{"compound": "AlInBi₄Se₈", "space_group": "P2/m, monoclinic", "system": "uniaxially strained by +2% along [100]", "method": "LAK", "density of states N(E) averaged over approximately E_F ± 0.4 eV [states/eV per atom]": 0.351}
{"compound": "Mg₂CoCuN₂", "space_group": "Pmmm, orthorhombic", "method": "PBEsol", "density of states N(E) averaged over approximately E_F ± 0.4 eV [states/eV per atom]": 0.414, "largest atomic spin magnetic moment [μB]": 0.806}
{"compound": "C14 Laves phase TiCr₂", "system": "under biaxial strain of -3% in the (0001) plane", "method": "WC", "density of states N(E) averaged over approximately E_F ± 0.4 eV [states/eV per atom]": 0.811}
{"compound": "Pd₃Pt₉Al₄", "space_group": "Amm2, orthorhombic", "method": "LDA", "density of states N(E) averaged over approximately E_F ± 0.4 eV [states/eV per atom]": 0.579}
{"compound": "NbMo₂Mn₆Si₃", "space_group": "C2/m, monoclinic", "method": "PBEsol", "density of states N(E) averaged over approximately E_F ± 0.4 eV [states/eV per atom]": 0.754}
{"compound": "Hf₃MnPd₁₂", "space_group": "P4/mmm, tetragonal", "system": "shear strain of +4.5% between the [001] and [110] directions", "method": "HISS", "density of states N(E) averaged over approximately E_F ± 0.4 eV [states/eV per atom]": 0.169, "spin polarization near E_F [%]": 0.52}
{"compound": "Cs2CrClBr5", "space_group": "I4mm", "system": "spins alternating (001) planes", "method": "MGGAC", "density of states N(E) averaged over approximately E_F ± 0.4 eV [states/eV per atom]": 1.321, "largest atomic spin magnetic moment [μB]": 2.870}
{"compound": "FeNb₂S₆", "space_group": "Cm, monoclinic", "system": "Cm ordering, 56% unlike pairs", "method": "rVV10", "density of states N(E) averaged over approximately E_F ± 0.4 eV [states/eV per atom]": 0.278, "spin polarization near E_F [%]": -6.05, "largest atomic spin magnetic moment [μB]": 0.708, "energy relative to the Cm ordering with 67% unlike pairs [meV per atom]": 31.23}
{"compound": "V₆TeSe", "space_group": "R3̄, rhombohedral", "method": "PBEsol", "density of states N(E) averaged over approximately E_F ± 0.4 eV [states/eV per atom]": 0.630}
{"compound": "Sc₈AlInBi₂N₄", "space_group": "Imm2, orthorhombic", "system": "under biaxial strain of +3% in the (001) plane", "method": "LDA", "density of states N(E) averaged over approximately E_F ± 0.4 eV [states/eV per atom]": 0.519}
{"compound": "HfFeRhIn", "space_group": "P4̄2m, tetragonal", "method": "r2SCAN", "density of states N(E) averaged over approximately E_F ± 0.4 eV [states/eV per atom]": 0.267, "energy relative to the F4̄3m ordering [meV per atom]": -2.896}
{"compound": "NiAgB₂F₈", "space_group": "P3̄m1, trigonal", "method": "PBEsol", "density of states N(E) averaged over approximately E_F ± 0.4 eV [states/eV per atom]": 0.282, "spin polarization near E_F [%]": -83.51, "largest atomic spin magnetic moment [μB]": 1.085}